Calculated properties

Task: estimate the r²SCAN on r²SCAN+rVV10 geometries result for a W atom (bonded to 6 C, and to 3 Ru of the surface) of intact adsorbed W(CO)6 on Ru(0001) surface with a 1/4 ML p(2×2) oxygen adlayer in hcp hollow sites (coverage 0.99 per nm²) (remark: at best metastable, as a reacted form is lower).
Answer: Bader charge of W (ground state) 1.58 e, Bader charge of W (with the core hole, counting its charge) 1.24 e and adsorbate's gain of Bader electrons with the core hole (which overstates the charge transfer) 0.97

Q: What does r²SCAN give for the (110) 180° domain wall in orthorhombic Pca21 HfO2 (with the tetragonal pattern kept and the polar layers shifted by half a cell) (remark: not checked against measurements)?
A: The wall energy is 412.6 mJ/m², the barrier for the whole wall to move one step (with oxygen staying in its cation tetrahedron) is 33.9 mJ/m² and the change in polarization across the wall (with oxygen staying in its cation tetrahedron) is 104.2 μC/cm².

Q: What does HSE06 on r²SCAN geometries give for an In atom (neighbours O at 2.09, 2.10, 2.12, 2.14 and 2.18 Å; nearest metal Zn at 2.94 Å; 5.31 Å from the defect) at an O vacancy holding one H (charge 0; as H on metal; the missing O was bonded to 3 In and 1 Zn; nearest metals In at 1.8 Å, Zn at 2.2 Å, In at 2.5 Å, In at 2.7 Å and In at 2.8 Å) in low-density amorphous InGaZnO4 (5.53 g/cm³) (remark: not checked against measurements; a learned potential made the glass; it may ionize in a larger cell; this method's Ga and In couplings were 30 to 70% too small in two measured radicals; the isotropic part lacks core polarization; this form is never the stable one in HSE06)?
A: The isotropic ¹¹⁵In hyperfine coupling is 131 MHz, the principal ¹¹⁵In hyperfine value (smallest in size) is 127 MHz, the principal ¹¹⁵In hyperfine value (middle in size) is 127 MHz and the principal ¹¹⁵In hyperfine value (largest in size) is 140 MHz.

Q: What does r²SCAN+rVV10 give for a surface O atom (bonded to 2 H and Zr; donating 2 H bonds to O; 0.6 Å above the adsorbate-free surface's top heavy atom) beside reacted HCOOH (split into CHO2 (on Zr) and H (on O)) on monoclinic ZrO2(-111) hydroxylated to 4.5 bridged OH groups/nm² (coverage 0.75 per nm²) (remark: other products may be lower)?
A: The bond length O-H is 0.98 Å, the bond length O-Zr is 2.34 Å and the shortest hydrogen-bond length from H to its acceptor (donated to O) is 1.83 Å.

Task: estimate the r²SCAN+rVV10 result for SiMe3(OMe) adsorbed on α-cristobalite SiO2(101) with 4.9 single silanols per nm² (coverage 0.61 per nm², intact) (remark: this method missed its lab check).
Answer: adsorption energy (negative if bound) -0.84 eV

Q: What does RPBE//r²SCAN+rVV10 give for the etch step CF4(g) → CF3 (on 1 Cu) + F (on 3 Cu) (CF4 breaking its C-F bond) on bare Cu(111) (0.88 nm² cell) (remark: not checked against measurements)?
A: The adsorption energy before reaction (negative if bound) is 0.13 eV and the reaction energy (from the separated reactants to the product) is 1.01 eV.

Task: estimate the ωB97M-V//ωB97X-D3(BJ) result for gaseous MoCl6 (name: molybdenum hexachloride) (remark: not checked against measurements; far from the other functionals).
Answer: adiabatic ionization energy (the cation is rearranged) 8.73 eV, vertical electron affinity 4.88 eV, adiabatic electron affinity 5.13 eV and anion vertical detachment energy 5.21 eV

Task: estimate the r²SCAN+rVV10//rev-vdW-DF2 result for the reaction H2O* → OH* + H* on Mo(110) precovered with 15.2 O per nm² (1.12 nm² cell) (remark: not checked against measurements; the surface itself rearranges).
Answer: reaction energy (each species adsorbed separately) 1.01 eV